Task: estimate the r2SCAN+rVV10 result for Ca₂SbAt (space group R-3m, #166).
Answer: distance to the next valence band 0.00 eV

Q: What does r2SCAN+rVV10 give for C₁₆H₁₁N₃ (space group P-1, #2)?
A: The distance to the next valence band is 0.01 eV.

Task: estimate the r2SCAN+rVV10 result for (NH₄)₂SrFe(CN)₆ (space group P2₁/c, #14).
Answer: distance to the next valence band 0.00 eV

Task: estimate the r2SCAN result for Ca₂GaSbO₆ (space group P2₁/c, #14).
Answer: distance to the next valence band 0.00 eV

Task: estimate the r2SCAN+rVV10 result for Na₂SrPbBr₆ (sodium strontium lead bromide) (space group R3, #146).
Answer: distance to the next valence band 0.48 eV

Q: What does r2SCAN give for Sc2O2Se (space group P63/mmc)?
A: The distance to the next valence band is 0.00 eV.

Task: estimate the r2SCAN result for Cs₂BaOsO₆ (cesium barium osmium oxide) (space group Fm-3m, #225).
Answer: distance to the next valence band 0.00 eV

Task: estimate the r2SCAN result for Ag2Cd(CO3)2 (space group R-3).
Answer: distance to the next valence band 0.08 eV

Q: What does r2SCAN+rVV10 give for C₁₇H₁₂BrClN₂O (space group P-1, #2)?
A: The distance to the next valence band is 0.00 eV.

Task: estimate the r2SCAN result for NaIrTl₂H₆ (sodium iridium thallium hydride) (space group P-3m1, #164).
Answer: distance to the next valence band 0.00 eV

Task: estimate the r2SCAN+rVV10 result for HfS₂ (hafnium disulphide) (space group R-3m, #166).
Answer: distance to the next valence band 0.01 eV

Q: What does r2SCAN give for SrHfF₆ (strontium hafnium fluoride) (space group Cmme, #67)?
A: The distance to the next valence band is 0.00 eV.

Task: estimate the r2SCAN result for Sr₂YNbO₆ (strontium yttrium niobate) (space group C2/m, #12).
Answer: distance to the next valence band 0.05 eV

Q: What does r2SCAN give for CsH₃P₂O₆ (space group P-1, #2)?
A: The distance to the next valence band is 0.27 eV.

Q: What does r2SCAN+rVV10 give for Sr₃BiP (strontium bismuth phosphide) (space group Pm-3m, #221)?
A: The distance to the next valence band is 0.00 eV.

Q: What does r2SCAN+rVV10 give for Cs3PrNd2Te6 (space group C2/m)?
A: The distance to the next valence band is 0.00 eV.